DFT results

the reaction CNH* → CN* + H* on Ru(10-15) / harmonic transition-state theory on r2SCAN+rVV10//rev-vdW-DF2 (remark: the same calculation in rev-vdW-DF2 missed its lab check on barriers) / log10 k_fwd (s⁻¹) at 200 °C 2.6 / log10 k_fwd (s⁻¹) at 300 °C 4.5 / log10 k_fwd (s⁻¹) at 400 °C 5.8 / log10 of the reverse rate constant in s⁻¹ at 300 °C, per site at unit coverages 0.7
MoF6* + Al* → MoF5* + AlF* step on the (111) surface of Mo / harmonic transition-state theory on rev-vdW-DF2 (remark: this method missed its lab check on barriers; further bonds break past the saddle) / log10 of the forward rate constant in s⁻¹ at 200 °C, per site at unit coverages 4.7 / log10 of the forward rate constant in s⁻¹ at 300 °C, per site at unit coverages 5.8 / log10 of the forward rate constant in s⁻¹ at 400 °C, per site at unit coverages 6.6 / log10 of the reverse rate constant in s⁻¹ at 300 °C, per site at unit coverages -14.0